Calculations on PH(CF$_3$) → PH + CF$_3$ (gas phase) with ωB97M-V//ωB97X-D3(BJ) (remark: not checked against measurements) yield a D_0 of 2.94 eV.

With PBE0-D3(BJ)//ωB97X-D3(BJ), we obtain for Te(SiH$_3$)(g) dissociating to Te(g) and SiH$_3$(g) (remark: not checked against measurements) a D_0 of 2.69 eV.

Calculations on the removal of one hydrogen atom from an isolated AcOH molecule to leave CH$_2$C(O)OH (parent molecule: acetic acid) with CCSD(T)//ωB97X-D3(BJ) (remark: not checked against measurements) yield a D_0 of 4.20 eV.

Calculations on the removal of one hydrogen atom from an isolated CH$_2$OH molecule to leave HCHO (parent molecule: hydroxymethyl radical) with CCSD(T)//ωB97X-D3(BJ) (remark: not checked against measurements) yield a D_0 of 1.21 eV.

With B2GP-PLYP-D3(BJ)//ωB97X-D3(BJ), we obtain for the gas-phase dissociation TiOBr2 → TiOBr + Br (remark: not checked against measurements) a D_0 of 4.08 eV.

Calculations on CuCl(NH$_3$) → CuCl + NH$_3$ (gas phase) with B2GP-PLYP-D3(BJ)//ωB97X-D3(BJ) (remark: not checked against measurements) yield a D_0 of 1.86 eV.

With r2SCAN-D4//ωB97X-D3(BJ), we obtain for the gas-phase dissociation Ga(OMe) → Ga + OCH3 (remark: not checked against measurements) a D_0 of 3.95 eV.

Calculations on the gas-phase dissociation CBr3 → CBr2 + Br with CCSD(T)//ωB97X-D3(BJ) (remark: not checked against measurements) yield a D_0 of 2.22 eV.

Calculations on the removal of one hydrogen atom from an isolated CHI molecule to leave CI with r2SCAN-D4//ωB97X-D3(BJ) (remark: not checked against measurements; a ground state's spin is unsure) yield a D_0 of 3.29 eV.

Calculations on the removal of one oxygen atom from an isolated SeO$_2$F molecule to leave SeOF with CCSD(T)//ωB97X-D3(BJ) (remark: not checked against measurements) yield a D_0 of 2.50 eV.

With ωB97M-V//ωB97X-D3(BJ), we obtain for the gas-phase dissociation Ru(MeCp)(dmpd) → Ru(dmpd) + MeCp (dmpd: 2,4-dimethylpentadienyl) (remark: not checked against measurements) a D_0 of 5.34 eV.

With r2SCAN-D4//ωB97X-D3(BJ), we obtain for the removal of one hydrogen atom from an isolated GaH$_2$Br molecule to leave GaHBr (remark: not checked against measurements) a D_0 of 3.16 eV.